First-principles data

Compound  Space group  Case  Functional  Remark  Formation energy [eV]
Fe3N  P6322  neutral C interstitial, 24-atom cell, N-rich  DFT (PBEsol)  doubtful  0.18